Crystal & Space group & Case & Theory & Remark & m$_{e}$* [m0] \\
\hline
MgHgZn2Te4 & P-4m2 & -2.25% uniaxial strain along [100], other dimensions held & GGA-PBE & - & 0.07 \\
Cl$_{4}$Cs$_{6}$O & R$\bar{3}$c, no. 167 & with the lattice vectors of Cs$_{6}$OBr$_{4}$ & GGA-PBEsol & - & 0.41 \\
LuNbO$_{4}$ (lutetium niobate) & Pmc2$_{1}$, no. 26 & - & GGA-PBE & doubtful & 3.01 \\
ScAlO$_{3}$ (scandium aluminate) & R$\bar{3}$c, no. 167 & at a pressure of 15 GPa & GGA-PBEsol & doubtful & 2.02 \\
Cd$_{3}$Se$_{2}$Te$_{2}$Zn & Cm, no. 8 & -3% [001] uniaxial strain & GGA-PBE & - & 0.06 \\
AlGaP$_{2}$ & P$\bar{4}$m2, no. 115 & - & GGA-PBEsol & doubtful & 0.42 \\
O$_{6}$SeSn$_{3}$ & P$\bar{1}$, no. 2 & ε$_{biax}$ = +1.6% in the (001) plane, all other strains zero & rev-vdW-DF2 & - & 0.67 \\
trigonal W2SSeTe2 & P3m1, #156 & pressurized to 2 GPa & rev-vdW-DF2 & - & 0.45 \\
Cd2SeTe & P3m1 & +1.6% biaxial strain in the (0001) plane & GGA-PBE & doubtful: the gap is so narrow that the bands may be inverted & 0.04 \\
Na2InCrO4 & C2/m & - & GGA-PBE & - & 0.38 \\
alpha-O$_{8}$P$_{2}$Sr$_{3}$ & - & ε$_{biax}$ = +1.6% in the (0001) plane, all other strains zero & mBJ & - & 2.12 \\
K$_{3}$NaO$_{6}$Te$_{2}$ & P$\bar{3}$, no. 147 & ε$_{biax}$ = -3.6% in the (0001) plane, all other strains zero & GGA-PBEsol & - & 1.14 \\